DFT results

Cu3Ga2AlO6 [C2/m, no. 12] by mBJ -> calculated minimum direct band gap 1.460 eV
Mg4NSbCl2 [I-4m2] by HSE06@PBE -> calculated minimum direct band gap 1.485 eV
cadmium(II) bromide (CdBr2), 2D sheet, on the lattice of CdCl2 by HSE06@PBE -> calculated minimum direct band gap 4.421 eV
Sb2SeTe2, 2D sheet, +2.4% biaxial strain in its plane by HSE06 hybrid DFT -> calculated minimum direct band gap 1.172 eV